{"compound": "MgCd2S2Te", "space_group": "P3m1", "system": "+3% biaxial strain in the (0001) plane", "method": "DFT (LDA)", "energy relative to the unstrained cell [meV/atom]": 12.78, "mean in-plane stress, positive in tension [GPa]": 2.687}
{"compound": "TeSe2", "space_group": "C2", "system": "-1% uniaxial strain along [010]", "method": "PET-OMat-S+D3(BJ) (machine-learned potential)", "remark": "doubtful: it relaxed to a cell whose proportions differ from the given one's by over 8%", "energy relative to the unstrained cell [meV/atom]": 0.281, "uniaxial stress, positive in tension [GPa]": -0.272}
{"compound": "wurtzite boron phosphide", "system": "-0.8% uniaxial strain along [11-20]", "method": "PET-OMat-S (machine-learned potential)", "energy relative to the unstrained cell [meV/atom]": 0.912, "uniaxial stress, positive in tension [GPa]": -3.051}
{"compound": "ZnBe2MgS4", "space_group": "P-42m", "system": "-1% biaxial strain in the (001) plane", "method": "DFT-PBEsol", "energy relative to the unstrained cell [meV/atom]": 1.193, "mean in-plane stress, positive in tension [GPa]": -1.119}
{"compound": "In2RuFeSc2", "space_group": "Amm2", "system": "+1.2% uniaxial strain along [100]", "method": "r2SCAN+rVV10", "energy relative to the unstrained cell [meV/atom]": 1.344, "uniaxial stress, positive in tension [GPa]": 2.052}
{"compound": "Al3ScInN5", "space_group": "R3m", "system": "+2.4% uniaxial strain along [0001], other dimensions held", "method": "MACE-MPA-0 (machine-learned potential)", "energy relative to the unstrained cell [meV/atom]": 6.859, "uniaxial stress, positive in tension [GPa]": 7.258}
{"compound": "Au4Ti", "space_group": "I4/m", "system": "+2.4% biaxial strain in the (110) plane", "method": "AM05", "energy relative to the unstrained cell [meV/atom]": 13.58, "mean in-plane stress, positive in tension [GPa]": 5.201}
{"compound": "LiScBaSSe2", "space_group": "Cmcm", "system": "-1% biaxial strain in the (100) plane", "method": "DFT-PBEsol", "energy relative to the unstrained cell [meV/atom]": 1.548, "mean in-plane stress, positive in tension [GPa]": -1.113}
{"compound": "Au2K2RbCsSb2", "space_group": "Pm", "system": "-1.5% biaxial strain in the (001) plane, other dimensions held", "method": "DFT-PBEsol", "energy relative to the unstrained cell [meV/atom]": 1.801, "mean in-plane stress, positive in tension [GPa]": -0.560}
{"compound": "PdNaCsH2", "space_group": "I4mm", "system": "-1.5% biaxial strain in the (001) plane", "method": "MACE-MPA-0 (machine-learned potential)", "energy relative to the unstrained cell [meV/atom]": 1.036, "mean in-plane stress, positive in tension [GPa]": -0.504}
{"compound": "orthorhombic lanthanum scandate", "space_group": "Pnma", "system": "+0.8% biaxial strain in the (001) plane", "method": "DFT-r2SCAN", "energy relative to the unstrained cell [meV/atom]": 1.425, "mean in-plane stress, positive in tension [GPa]": 2.118}
{"compound": "Al2GaP2As", "space_group": "P3m1", "system": "-1% uniaxial strain along [11-20]", "method": "GFN1-xTB (tight binding)", "energy relative to the unstrained cell [meV/atom]": 0.632, "uniaxial stress, positive in tension [GPa]": -0.951}
{"compound": "ε-bismuth(III) oxide", "system": "+3% biaxial strain in the (100) plane, other dimensions held", "method": "DFT-r2SCAN", "energy relative to the unstrained cell [meV/atom]": 10.14, "mean in-plane stress, positive in tension [GPa]": 2.760}
{"compound": "zircon-type yttrium orthovanadate", "system": "-3% biaxial strain in the (001) plane", "method": "DFT-r2SCAN", "energy relative to the unstrained cell [meV/atom]": 20.86, "mean in-plane stress, positive in tension [GPa]": -8.855}
{"compound": "Cu2NiSc3", "space_group": "Cmmm", "system": "-1.5% biaxial strain in the (001) plane", "method": "DFT-HSE06", "remark": "doubtful", "energy relative to the unstrained cell [meV/atom]": 4.052}
{"compound": "silicon carbide (SiC)", "space_group": "Cmmm", "system": "+1.6% biaxial strain in the (001) plane", "method": "PET-OMat-S+D3(BJ) (machine-learned potential)", "energy relative to the unstrained cell [meV/atom]": 6.434, "mean in-plane stress, positive in tension [GPa]": 4.303}
{"compound": "L10 FeNi", "space_group": "P4/mmm", "system": "+1.5% uniaxial strain along [100]", "method": "EAM (force field)", "energy relative to the unstrained cell [meV/atom]": 1.498, "uniaxial stress, positive in tension [GPa]": 2.927}
{"compound": "antimony(V) oxide (Sb2O5)", "space_group": "Fdd2", "system": "+2% biaxial strain in the (001) plane", "method": "DFT-r2SCAN", "remark": "doubtful: two programs disagree under PBEsol", "energy relative to the unstrained cell [meV/atom]": 4.005, "mean in-plane stress, positive in tension [GPa]": 2.122}
{"compound": "AlInSb2", "space_group": "P-4m2", "system": "-1.6% biaxial strain in the (001) plane", "method": "MS0", "energy relative to the unstrained cell [meV/atom]": 3.825, "mean in-plane stress, positive in tension [GPa]": -1.236}
{"compound": "TlAgGeF6", "space_group": "P312", "system": "-1.5% biaxial strain in the (0001) plane", "method": "SevenNet-0 (machine-learned potential)", "energy relative to the unstrained cell [meV/atom]": 1.507, "mean in-plane stress, positive in tension [GPa]": -0.835}
{"compound": "Cd4HgSeTe4", "space_group": "I-4", "system": "+2.4% uniaxial strain along [110], other dimensions held", "method": "Stillinger-Weber (force field)", "energy relative to the unstrained cell [meV/atom]": 4.070, "uniaxial stress, positive in tension [GPa]": 1.641}
{"compound": "HfSiO4", "space_group": "I41/amd", "system": "+1% biaxial strain in the (001) plane", "method": "DFT (LDA)", "energy relative to the unstrained cell [meV/atom]": 2.623, "mean in-plane stress, positive in tension [GPa]": 4.308}
{"compound": "CaIrO3-type magnesium metasilicate", "system": "+2% uniaxial strain along [010], other dimensions held", "method": "rigid-ion Morse (force field)", "energy relative to the unstrained cell [meV/atom]": 4.039, "uniaxial stress, positive in tension [GPa]": 7.320}
{"compound": "Sb4Se4BrCl3", "space_group": "P3m1", "system": "-3.6% uniaxial strain along [1-100], other dimensions held", "method": "r2SCAN+D3(BJ)", "energy relative to the unstrained cell [meV/atom]": 7.773, "uniaxial stress, positive in tension [GPa]": -2.500}